According to transition-state theory on HSE06-D3(BJ)//r2SCAN+rVV10, bis(tert-butylimido)bis(dimethylamido)molybdenum adsorbed on a full inhibitor layer of trimethoxy(propyl)silane (bound by Si(nPr)(OMe)3 + H* → SiC5H13O2* + CH4O; 2.8 per nm²) on amorphous SiO2 with 4.1 OH per nm² (1.45 nm² cell) (remark: not checked against measurements; one patch of a glass that a learned potential made; the slab has a lower form; with estimated vibrations) has a log10[k_des,mol (s⁻¹)] at 150 °C of 11.4.